DFT results

At the GGA-PBE level, a 2D form of TaS2 shows an electronic density of states near the Fermi level (within about 0.2 eV) of 0.758 states/eV per atom and an average two-dimensional elastic modulus E2D of 103.0 N/m.